DFT results

VAg2CsSe3S in C2 / r²SCAN / net spin moment: 0.0 μB per atom
Bi4Pt3Pd in P-3m1, (11-21)-oriented surface / GGA-PBEsol / work function φ: 4.3 eV
orthorhombic barium disilicate, (010)-oriented surface / r2SCAN+rVV10 (remark: from the mean of two faces 2.0 eV apart) / IE (semilocal DFT): 6.77 eV / electron affinity (semilocal DFT): 1.33 eV
HfSc2Te2 in I4/mmm / r2SCAN+rVV10 / formation energy from the elements: -0.9 eV atom⁻¹
Pt2Fe4Y in P4_2/mnm / r²SCAN / crystallographic density Dx: 10.40 g/cm³ / energy relative to the most stable decomposition products: 106 meV atom⁻¹ / cohesive energy Ec: 5.30 eV atom⁻¹ / density of states at the Fermi energy: 0.41 per eV per atom
uranium dinitride (UN2) in Fm-3m / r²SCAN / net spin moment: 0.0 μB per atom
sodium ditungstate (Na2W2O7) in P2_1/c / r²SCAN / crystallographic density Dx: 5.85 g/cm³ / energy relative to the most stable decomposition products: 45 meV atom⁻¹ / cohesive energy Ec: 5.75 eV atom⁻¹
hydrogen trititanate (Ti3O5(OH)2) in Cm, Al_Ti center / r2SCAN+rVV10, against HSE06's band edges / donor ionization energy ΔED from the conduction band edge: 3.57 eV
V4Al6Ca5O24 in I4_122 / HSE / mean atomic volume: 11 Å³ per atom
NiAc4BaS4 in Pmmn, (001)-oriented surface, non-spin-polarized / r²SCAN / work function φ: 2.4 eV
Ga2ScLu3Sr9O18 in P-3 / HSE / calculated band gap: 5.2 eV
ReDyNa2O6 in P2_1/c / r²SCAN (remark: 4f moments left out) / net spin moment: 0.0 μB per atom
Be7Ni16Dy6 in Fm-3m / r²SCAN / mean atomic volume: 13 Å³ per atom
Ir2TeS3 in Pnma / r2SCAN+rVV10 / calculated band gap: 0.7 eV
Li4CuGa2SbS8 in P-42m / HSE06 with spin-orbit coupling / HSE06 band gap reduction due to spin-orbit coupling: 0.01 eV
PbBaS2 in P2_1/c / r²SCAN / formation energy from the elements: -1.6 eV atom⁻¹
SnCa3S4 in I4_132 / the study of doping limits (r2SCAN+rVV10, against HSE06's band edges) / p-type doping limit relative to the valence band maximum: 0.10 eV / E_CBM − E_pin for n-type doping: 1.39 eV
AgKF2 in R-3m / r²SCAN / mean atomic volume: 17 Å³ per atom
Na12Nb4O15(O2) in Cm / HSE / net spin moment: 0.0 μB per atom
arsenic(V) oxide (As2O5) in C2/c / HSE / calculated minimum direct energy gap: 4.07 eV / calculated band gap in the presence of spin-orbit coupling: 3.86 eV
GaAsO4 in P21/c / G0W0@r2SCAN (with r2SCAN's spin-orbit coupling added) / calculated G0W0+SOC direct band gap: 3.81 eV / calculated minimum direct gap minus fundamental gap from G0W0 with spin-orbit coupling: 0.00 eV
Rb3HTe in Pm-3m, (110) surface / band alignment in G0W0 (on r2SCAN's bands) / ionisation energy of the most stable surface (G₀W₀): 3.77 eV / electron affinity χ at the G_0W_0 level: -0.95 eV
NbBi6O8Cl7 in P2_1/m, (001)-oriented surface / r2SCAN+rVV10 / IE (semilocal DFT): 7.57 eV / electron affinity (semilocal DFT): 5.64 eV
CrTbSi in P4/nmm / GGA-PBEsol / mean atomic volume: 18 Å³ per atom
Sc4Ta2C5 in C2/m / r²SCAN / formation energy from the elements: -0.8 eV atom⁻¹
ordered Ba0.5Ca0.5H2 in P4/nmm, start: r²SCAN / G0W0@r2SCAN / smallest direct quasiparticle gap from G0W0 on top of r2SCAN: 4.04 eV / offset of the smallest direct gap above the band gap in G0W0 starting from r2SCAN: 0.40 eV
Sr6Ga2O8(NH2)F in C2 / r²SCAN / crystallographic density Dx: 5.06 g/cm³ / energy relative to the most stable decomposition products: 44 meV atom⁻¹ / cohesive energy Ec: 4.95 eV atom⁻¹
NaCa14RuO32 in Imm2 / r²SCAN (remark: the magnetic order is undecided) / net spin moment: 0.1 μB per atom
TiGeO4 in Cmmm / r2SCAN+rVV10 / net spin moment: 0.0 μB per atom
Ta5Ba2O9 in P4/mmm / r²SCAN / formation energy from the elements: -2.8 eV atom⁻¹
Ir2Re in Cmcm / r²SCAN / mean atomic volume: 14 Å³ per atom
Ta7Yb2C8 in P-3m1 / r²SCAN / crystallographic density Dx: 13.33 g/cm³ / energy relative to the most stable decomposition products: 50 meV atom⁻¹ / cohesive energy Ec: 7.72 eV atom⁻¹ / density of states at the Fermi energy: 0.43 per eV per atom